compound & symmetry & system & functional & remark & result \\
\hline
Pd$_{6}$Au$_{3}$In$_{2}$Sb & Immm, #71 & - & DFT-r2SCAN & - & V/N 16.9 Å³ per atom \\
FrRbMnF6 & F-43m & (110) surface, 6.3 Å film & r2SCAN+rVV10 & doubtful: it includes the strain energy of another functional's geometry & γ$_{surf}$ 0.19 J/m² \\
Ca3Pd4Sn2 & C2/m & (010) surface, 9.0 Å film & DFT-PBEsol & - & computed E$_{g}$ 0.00 eV \\
TaW2Mo & Fm-3m & (110) surface, 6.7 Å film & AM05 & - & computed E$_{g}$ 0.00 eV \\
LaNiGe$_{3}$(1 0 0) surface & I4mm, #107 & 4.4 Å thick & DFT-r2SCAN & - & γ$_{surf}$ 0.92 J/m² \\
ScAgZrSe$_{4}$ & Imma, #74 & neutral Zr vacancy, pure-element reservoirs, 28-atom supercell & PET-MAD-S 1.6+D3(BJ) (machine-learned potential) & - & E$_{f}$ 7.68 eV \\
Y$_{4}$CNSe$_{2}$ & P2/m, #10 & - & DFT-r2SCAN & - & a-axis lattice constant 6.434 Å; b-axis lattice constant 3.722 Å; cell length c 6.854 Å \\
anti-ReO3-type Na$_{3}$N & - & neutral N vacancy, 32 atoms/cell & DFT-r2SCAN & - & density of states within about 0.4 eV of the Fermi energy 0.212 states/eV per atom \\
Ba$_{4}$Zn$_{2}$In(10-11) surface & R-3m, #166 & 9.8 Å thick & DFT-PBEsol & - & density of states within about 0.2 eV of the Fermi energy 0.910 states/eV per atom \\
Ta$_{4}$Nb$_{4}$CN$_{3}$ & P3m1, #156 & neutral N vacancy (site 1 of 3), pure-element reservoirs, 48-atom supercell & BEEF-vdW & doubtful: it includes the strain energy of another functional's geometry & E$_{f}$ 2.49 eV \\
BaCuSi(11-20) surface & P-6m2, #187 & 12.3 Å thick & AM05 & - & density of states within about 0.2 eV of the Fermi energy 0.834 states/eV per atom \\
SrPtTeO6 & P312 & (11-20) surface, 5.2 Å film & DFT-r2SCAN & - & valence band maximum below the vacuum level 6.33 eV \\
BaSiTe$_{3}$(0 1 0) surface & P-1, #2 & 7.7 Å thick & DFT-HSE06 & - & computed E$_{g}$ 1.95 eV \\
Zr6RuTeSe & P-6 & - & PET-OMat-S (machine-learned potential) & - & formation energy from the elements -0.63 eV per atom \\
ReO$_{2}$F$_{3}$ & P2$_{1}$/c, #14 & Cl incorporated on the O sublattice (site 2 of 2), on 1 of 16 sublattice sites & DFT-HSE06 & - & computed ε(lowest unoccupied) − ε(highest occupied) 2.621 eV; total magnetic moment per cell 1 μ_B \\
Ba$_{2}$Pt$_{6}$SiAs(11-20) surface & R-3m, #166 & 13.4 Å thick & DFT-r2SCAN & - & γ$_{surf}$ 0.90 J/m² \\
CaAg5F8 & I-4 & Cl substituting for F (2-fold site), 1 in 16 & N12 & - & density of states within about 0.4 eV of the Fermi energy 0.384 states/eV per atom \\
YZn$_{2}$Ga(10-10) surface & P6$_{3}$/mmc, #194 & 11.1 Å thick & r2SCAN-L & doubtful: it includes the strain energy of another functional's geometry & γ$_{surf}$ 1.25 J/m² \\
AgCuSb & I4/mmm, #139 & - & DFT-PBEsol & - & V/N 18.2 Å³ per atom \\
MgBi$_{4}$O$_{8}$ & P-1, #2 & neutral Bi vacancy (site 1 of 3), pure-element reservoirs, 26-atom supercell & DFT-r2SCAN & - & E$_{f}$ 6.04 eV \\
orthorhombic FeB$_{4}$(0 1 0) surface & - & 5.3 Å thick & DFT-PBEsol & - & γ$_{surf}$ 4.09 J/m² \\
Cu$_{2}$ZrF$_{8}$(1 0 1) surface & I422, #97 & 14.1 Å thick & DFT-r2SCAN & - & valence band maximum below the vacuum level 8.47 eV \\
Hf2Zn2Ga & Cmmm & (110) surface, 8.0 Å film & r2SCAN+rVV10 & - & computed E$_{g}$ 0.00 eV \\
PdTeI$_{2}$ & P2$_{1}$/m, #11 & two-dimensional crystal, 2L & r2SCAN+D3(BJ) & - & valence band maximum below the vacuum level 5.71 eV \\